Calculated properties

Task: estimate the hybrid DFT (HSE06) result for B₂Ga₅InN₈ [R3m].
Answer: calculated minimum direct band gap 2.149 eV and hole conductivity effective mass (directional harmonic mean) 0.706 m₀